First-principles data

At the PBEsol with a finer k-mesh on r²SCAN+rVV10 geometries level, a wurtzite AlN(0001) capacitor with shorted IrAl(110) electrodes (8 cation planes thick, CsCl-type IrAl strained to fit the film, abrupt single-domain model, polarized from bottom to top, with one N moved from the film's outermost layer into the electrode at the top interface, one per 83 Å², neutral cell) (remark: not checked against measurements; the electrode is strained by up to 5.8%) shows an energy to move that N into the electrode of 4.10 eV.